First-principles data

We ran HSE06 on a polar-face SiO₂/4H-SiC structure with one Si atom near the interface replaced by Ti (1.3 Å from the SiO₂/4H-SiC(0001̄) interface (C face, interface 2), on the SiC side, site bonded to 4 C) (remark: one site in one model; includes a wider rearrangement of the stack) and found that its effective correlation energy U_eff at charge state +1 is 1.24 eV.